tetragonal Cs4K2Fe2O5 (cesium potassium iron oxide) (No. 136) was studied in PBE+U, where its formation enthalpy equals -1.40 eV/atom.
Within PBEsol, hexagonal ordered Ru2Ge0.5Si0.5 (No. 187) (at 4 GPa) is found to have an a-axis lattice constant of 4.182 angstrom, a cell length c of 5.221 angstrom, a mass per unit volume of 10.61 g/cm3, a nearest-neighbor distance averaged over all atoms of 2.467 angstrom, a shortest bond length from Ge to its first coordination sphere of 2.414 angstrom and a longest Ge–neighbour distance in the first coordination sphere of 2.754 angstrom.